## Cu3Au-type PdCu3, Li_Cu, 16.7% Li
r²SCAN results
DOS within ~0.4 eV of EF: 0.283 states/eV per atom

## Ni2In3 [P-3m1], Nb substituting for Ni, 1 in 12
r²SCAN results
DOS within ~0.4 eV of EF: 0.412 states/eV per atom

## MoAl [Fd-3m], Zn_Al, 1 in 16
HSEsol results
DOS within ~0.4 eV of EF: 0.301 states/eV per atom

## NiAs-type aluminum monophosphide [P63/mmc], Si_P, 1 in 24
optB86b-vdW results
DOS within ~0.4 eV of EF: 0.211 states/eV per atom